With WC, we obtain for Mg3Y6Al2In (space group Immm) (+1.5% shear strain between [010] and [001]) a DOS within ~0.4 eV of EF of 0.649 states/eV per atom.
With DFT-HSE06, we obtain for Ba3BeN2S (space group P4/mmm, #123) (remark: without LO-TO splitting) a highest phonon wavenumber at q = 0 (without LO–TO splitting) of 1158 1/cm.
With rSCAN, we obtain for SrCa5S6 (space group C2/m, #12) (remark: doubtful: it includes the strain energy of another functional's geometry) a heat of formation of -2.44 eV atom⁻¹.
With DFT-HSE06, we obtain for 2H-YCuO2 (space group P63/mmc) (+1.6% biaxial strain in the (10-10) plane, other dimensions held) a computed lowest direct bandgap of 4.132 eV.
Calculations on AlB5P5As (space group Pm, #6) (+2% uniaxial strain along [010]) with GFN1-xTB (tight binding) yield a volume per atom of 13.8 Å3/atom.
With optB88-vdW, we obtain for SrCdC2N4 (space group R-3m, #166) (1 + 1 superlattice) (remark: doubtful) a harmonic mean of the directional hole effective masses of 0.944 m_e.
Calculations on L12 HfPt3 (space group Pm-3m) with PET-OMat-S (machine-learned potential) (remark: without LO-TO splitting) yield a highest phonon wavenumber at q = 0 (without LO–TO splitting) of 160 1/cm.
With EAM (force field), we obtain for ordered Mo0.5W0.5Pt5 (space group C2/m, #12) a volume per atom of 15.4 Å3/atom.
Calculations on TiMo5 (space group P-1, #2) with DFT-r2SCAN yield a unit-cell parameter a of 4.450 angstrom, a lattice constant b of 5.224 angstrom, a unit-cell edge length c of 5.225 angstrom, a ρ of 9.360 g/cm3, a ⟨dNN⟩ of 2.700 angstrom and an average distance from Ti to its 8 nearest neighbors of 2.744 angstrom.
With DFT-HSE06, we obtain for Sc3Cu2 (space group I4/mmm, #139) (at 4 GPa) a DOS within ~0.2 eV of EF of 0.796 states/eV per atom.
Calculations on LiZnSn (space group F-43m, #216) with DFT-PBEsol (remark: without LO-TO splitting) yield a highest phonon wavenumber at q = 0 (without LO–TO splitting) of 409 1/cm.
With vdW-DF2, we obtain for MgNi2Ga (space group P4/mmm, #123) a heat of formation of -0.27 eV atom⁻¹.